Crystal & Case & Method & Remark & Result \\
\hline
Hf_W in a-WSi$_2$ & mean over sites & PBEsol on r²SCAN geometries & not checked against measurements; a learned potential made the glass; only 2 sites gave a value; sites were chosen for an easy hop of the host's atom & E$_{bind}$ to an adjacent W vacancy (> 0 for attraction) -0.12 eV \\
Pd_W in a-WSi$_2$ & mean over sites & RPBE on r²SCAN geometries & not checked against measurements; a learned potential made the glass; sites were chosen for an easy hop of the host's atom & E$_{bind}$ to an adjacent W vacancy (> 0 for attraction) 0.34 eV; migration barrier into a neighboring W vacancy 1.04 eV; Q − Q$_{self}$ for the vacancy hop, with W as the self-diffusing atom (barrier difference less binding) -1.53 eV \\
Sn_W in a-W$_{36}$Si$_{14}$N$_{50}$ & mean over sites & RPBE on r²SCAN geometries & not checked against measurements; a learned potential made the glass; only 1 site gave a value; sites were chosen for an easy hop of the host's atom & E$_{bind}$ to an adjacent W vacancy (> 0 for attraction) 0.36 eV; Q − Q$_{self}$ for the vacancy hop, with W as the self-diffusing atom (barrier difference less binding) -0.61 eV \\
Pt_W in a-W$_{36}$Si$_{14}$N$_{50}$ & mean over sites & PBEsol on r²SCAN geometries & not checked against measurements; a learned potential made the glass; only 1 site gave a value; sites were chosen for an easy hop of the host's atom & E$_{bind}$ to an adjacent W vacancy (> 0 for attraction) 0.47 eV \\
Si_W in a-W$_2$N & mean over sites & PBEsol on r²SCAN geometries & not checked against measurements; a learned potential made the glass; some hops differ from the host atom's; sites were chosen for an easy hop of the host's atom & E$_{bind}$ to an adjacent W vacancy (> 0 for attraction) -0.21 eV \\
Ag on W's site in amorphous W39Si23N38 & mean over sites & RPBE on r²SCAN geometries & not checked against measurements; a learned potential made the glass; only 1 site gave a value; sites were chosen for an easy hop of the host's atom & E$_{bind}$ to an adjacent W vacancy (> 0 for attraction) 1.31 eV; Q − Q$_{self}$ for the vacancy hop, with W as the self-diffusing atom (barrier difference less binding) -1.68 eV \\
P_W in a-W$_{36}$Si$_{14}$N$_{50}$ & mean over sites & PBEsol on r²SCAN geometries & not checked against measurements; a learned potential made the glass; some hops don't start from their lowest state; only 2 sites gave a value; sites were chosen for an easy hop of the host's atom & E$_{bind}$ to an adjacent W vacancy (> 0 for attraction) 0.90 eV; Q − Q$_{self}$ for the vacancy hop, with W as the self-diffusing atom (barrier difference less binding) -1.22 eV \\
Ge_W in a-WN & mean over sites & RPBE on r²SCAN geometries & not checked against measurements; a learned potential made the glass; some hops don't start from their lowest state; only 1 site gave a value; sites were chosen for an easy hop of the host's atom & E$_{bind}$ to an adjacent W vacancy (> 0 for attraction) -0.38 eV \\
Hf_W in a-W$_{50}$Si$_{20}$N$_{30}$ & mean over sites & RPBE on r²SCAN geometries & not checked against measurements; a learned potential made the glass; some hops differ from the host atom's; only 2 sites gave a value; sites were chosen for an easy hop of the host's atom & E$_{bind}$ to an adjacent W vacancy (> 0 for attraction) 0.21 eV; Q − Q$_{self}$ for the vacancy hop, with W as the self-diffusing atom (barrier difference less binding) -0.73 eV \\
Au_W in a-W$_{50}$Si$_{20}$N$_{30}$ & mean over sites & RPBE on r²SCAN geometries & not checked against measurements; a learned potential made the glass; some hops differ from the host atom's; only 1 site gave a value; sites were chosen for an easy hop of the host's atom & E$_{bind}$ to an adjacent W vacancy (> 0 for attraction) 0.39 eV; Q − Q$_{self}$ for the vacancy hop, with W as the self-diffusing atom (barrier difference less binding) -1.83 eV \\
K_W in a-W$_{64}$B$_{20}$N$_{16}$ & mean over sites & r2SCAN & not checked against measurements; a learned potential made the glass; only 1 site gave a value; sites were chosen for an easy hop of the host's atom & E$_{bind}$ to an adjacent W vacancy (> 0 for attraction) 1.32 eV \\